formula  symmetry  case  theory  calculated smallest direct gap [eV]
Zn2GaNO2  Cmc21  (100) surface, 4.8 Å film  HISS  3.754